First-principles data

* amorphous InGaZnO4, Ga atom (neighbours O at 1.81, 1.86 and 1.88 Å; H at 1.58 Å; nearest metal Ga at 3.17 Å; 1.58 Å from the defect) at an O vacancy holding one H (charge +1; as H on metal; the missing O was bonded to 1 In, 1 Ga and 1 Zn; nearest metals Ga at 1.8 Å, Zn at 2.1 Å, In at 2.4 Å, Zn at 3.0 Å and Ga at 3.5 Å): r2SCAN meta-GGA (remark: not checked against measurements; a learned potential made the glass; includes a lasting rearrangement of the glass; without the cell's charged background, about 0.2 eV higher per unit of positive charge; with the core hole its sign may differ) Ga 1s XPS binding energy shift (initial-state approximation) referenced to the mean of all Ga sites in the defect-free film 0.46 eV, ΔEB(Ga 1s, initial state) with respect to the same site in the defect-free cell 0.37 eV